DFT results

Compound, System, Theory, Remark, "Arrhenius activation energy Ea,des for desorption of the intact molecule, T = 250 °C [eV]", Decadic logarithm of the molecular desorption rate constant in s⁻¹ at 150 °C, Decadic logarithm of the molecular desorption rate constant in s⁻¹ at 250 °C, Decadic logarithm of the molecular desorption rate constant in s⁻¹ at 350 °C, Decadic logarithm of the molecular desorption rate constant in s⁻¹ at 450 °C
"dehydrated a-SiO₂ (1.4 free OH nm⁻², strained and exposed Si)", "tetrakis(ethylmethylamido)hafnium adsorbed, 1.45 nm² cell", transition-state theory on HSE06-D3(BJ)//r2SCAN+rVV10, not checked against measurements; one patch of a glass that a learned potential made; the slab has a lower form, 3.53, -18.0, -10.0, -4.5, -0.6